Simulation summary

| crystal | space group | case | theory | remark | result |
|---|---|---|---|---|---|
| Au3Ag2In3 | C2/m | Pb replacing In (next to 4 Ag and 6 Au), 1 out of 9 | PBEsol | - | D(E) averaged from about 0.4 eV below to about 0.4 eV above E_F 0.292 states/eV per atom |
| Cu9Al2Ge | P4/mmm | In replacing Ge, 1 out of 4 | r2SCAN | - | D(E) averaged from about 0.4 eV below to about 0.4 eV above E_F 0.279 states/eV per atom |
| ZrPd14Sn | P4/mmm | neutral missing Pd atom (site 1 of 5), 32-atom supercell | PBEsol | - | D(E) averaged from about 0.4 eV below to about 0.4 eV above E_F 1.009 states/eV per atom |
| Pd2MnTe4 | I4_1/amd | - | optB86b-vdW | - | D(E) averaged from about 0.4 eV below to about 0.4 eV above E_F 0.663 states/eV per atom; spin polarization P close to the Fermi level -12.60 %; maximum atom-resolved spin moment 2.918 μB |
| TiNb2Ru4Al | R-3m | neutral missing Ru atom (next to 3 Al, 4 Nb and 1 Ti), 32-atom supercell | HSE06 | - | D(E) averaged from about 0.4 eV below to about 0.4 eV above E_F 0.217 states/eV per atom |
| Hf2PdAl3 | P63/mmc | neutral Al-on-Hf antisite, 36-atom cell | vdW-DF2 | - | D(E) averaged from about 0.4 eV below to about 0.4 eV above E_F 0.694 states/eV per atom |
| Mo2C | P-31m | Au substituting for Mo, 16.7% Au | N12-SX | - | D(E) averaged from about 0.4 eV below to about 0.4 eV above E_F 0.348 states/eV per atom |
| VSnSe4 | - | S substituting for Se (next to 2 Sn and 1 V) in a sheet, 4.17% S | PBEsol | doubtful: the run may have ended in a false, metastable or unconverged electronic or spin state | D(E) averaged from about 0.4 eV below to about 0.4 eV above E_F 0.429 states/eV per atom; spin polarization P close to the Fermi level 21.71 %; total spin moment per cell 6.42 μB; maximum atom-resolved spin moment 1.182 μB |
| skutterudite ThPt4Ge12 | - | Ag replacing Pt, 1 out of 8 | r2SCAN | - | D(E) averaged from about 0.4 eV below to about 0.4 eV above E_F 0.398 states/eV per atom |
| CoPt5Ni6 | Immm | - | r2SCAN | - | D(E) averaged from about 0.4 eV below to about 0.4 eV above E_F 1.047 states/eV per atom; spin polarization P close to the Fermi level -61.92 %; maximum atom-resolved spin moment 2.136 μB |
| Zr3IrRhAuZn3 | P3 | neutral Rh on the Zr site, 27-atom supercell | HSEsol | - | D(E) averaged from about 0.4 eV below to about 0.4 eV above E_F 0.467 states/eV per atom |
| YScSe2 | R-3m | Cl replacing Se, 1 out of 14 | r2SCAN+D3(BJ)-ATM | - | D(E) averaged from about 0.4 eV below to about 0.4 eV above E_F 0.548 states/eV per atom |